Calculated properties

Compound & Case & Functional & Remark & Initial-state O 1s binding-energy shift (relative to its element's mean in the defect-free film) [eV] & Initial-state O 1s binding-energy shift (relative to the same atom without the defect) [eV] \\
\hline
a-GaZnO (Ga:Zn = 1:2) & O atom (bonded to 1 Ga and 3 Zn; 3.20 Å from the defect) at an O vacancy holding one H (charge +1; as H on metal; the missing O was bonded to 3 Ga; nearest metals Ga at 1.8 Å, Ga at 1.9 Å, Ga at 2.5 Å, Zn at 3.4 Å and Zn at 3.6 Å) & r2SCAN & not checked against measurements; a learned potential made the glass; includes a lasting rearrangement of the glass; without the cell's charged background, about 0.2 eV higher per unit of positive charge; with the core hole its sign may differ & 0.36 & 0.35 \\